Calculated properties

Ga₃Al₅Sb₃As₅ (Cm, no. 8) was studied in TPSS, where its mean electron effective mass equals 0.06 electron masses.